Simulation summary

Bi<sub>2</sub>SnSe<sub>4</sub> in R3m, no. 160 was studied in r2SCAN+rVV10, where its atomic volume equals 29 Å³/atom.

CuBS2 in I-42d was studied in r2SCAN+rVV10, where its atomic volume equals 14 Å³/atom.

GaAsP<sub>2</sub>O<sub>8</sub> in P1, no. 1 was studied in r2SCAN, where its atomic volume equals 14 Å³/atom.

Within r2SCAN+rVV10, BaAgGa in P-6m2, no. 187 is found to have an atomic volume of 28 Å³/atom.

Within r2SCAN, HfAu<sub>3</sub> in Pmmn, no. 59 is found to have an atomic volume of 18 Å³/atom.

CaIn<sub>2</sub>Te<sub>4</sub> in R-3m, no. 166 was studied in r2SCAN+rVV10, where its atomic volume equals 36 Å³/atom.

Within r2SCAN+rVV10, LiCuTe2 in Pmm2 is found to have an atomic volume of 23 Å³/atom.

Within r2SCAN, ReRhPt in Pnma, no. 62 is found to have an atomic volume of 14 Å³/atom.

Within r2SCAN, pyrochlore Y<sub>2</sub>Pt<sub>2</sub>O<sub>7</sub> is found to have an atomic volume of 12 Å³/atom.

Within r2SCAN, La13Sc11O36 in P-1 is found to have an atomic volume of 14 Å³/atom.

Within r2SCAN, TlLaSiS<sub>4</sub> in P2<sub>1</sub>, no. 4 is found to have an atomic volume of 26 Å³/atom.

Within r2SCAN, Cs<sub>2</sub>YbF<sub>4</sub> in I4/mmm, no. 139 is found to have an atomic volume of 22 Å³/atom.

Within PBEsol, RbLaNb<sub>2</sub>O<sub>7</sub> in Ima2, no. 46 is found to have an atomic volume of 15 Å³/atom.

Within r2SCAN, HfBeAs in P4/nmm, no. 129 is found to have an atomic volume of 15 Å³/atom.

cesium dititanate in P-43m, no. 215 was studied in r2SCAN+rVV10, where its atomic volume equals 23 Å³/atom.

Hg<sub>3</sub>Zn<sub>4</sub> in R-3m, no. 166 was studied in r2SCAN, where its atomic volume equals 20 Å³/atom.

Within r2SCAN+rVV10, KBa<sub>2</sub>AgO<sub>4</sub> in P4/mmm, no. 123 is found to have an atomic volume of 17 Å³/atom.

Within r2SCAN+rVV10, Cs<sub>2</sub>LiTl<sub>2</sub>Cl<sub>5</sub> in I-4m2, no. 119 is found to have an atomic volume of 28 Å³/atom.

Within r2SCAN, Sc2ReIn in P4/mmm is found to have an atomic volume of 20 Å³/atom.

Au<sub>3</sub>HgBi<sub>2</sub> in R-3m, no. 166 was studied in r2SCAN, where its atomic volume equals 22 Å³/atom.

SrMg<sub>2</sub>Au in Cmcm, no. 63 was studied in r2SCAN, where its atomic volume equals 26 Å³/atom.

In2ZrOF4 in Pnma was studied in r2SCAN+rVV10, where its atomic volume equals 18 Å³/atom.

lanthanum monobromide in P-6m2, no. 187 was studied in r2SCAN+rVV10, where its atomic volume equals 29 Å³/atom.

KY2S3 in P-3m1 was studied in r2SCAN+rVV10, where its atomic volume equals 24 Å³/atom.